[r²SCAN] CuZn5Ga (C2/c): energy of formation = 0.0 eV/atom
[r²SCAN] TbCo12B6 (R-3m): bulk modulus = 218 GPa
[r²SCAN] Y5NiRh4 (P4/mmm): electrons per atom (filled shells, Y 4d) = 2.0, band centre from the Fermi level (filled shells, Y 4d) = -2.48 eV, electrons per atom (filled shells, Ni 3d) = 8.9, band centre from the Fermi level (filled shells, Ni 3d) = -1.79 eV, electrons per atom (filled shells, Rh 4d) = 8.4, band centre from the Fermi level (filled shells, Rh 4d) = -2.48 eV
[HSE] Na2SrThBr8 (P2/m): theoretical band gap = 4.4 eV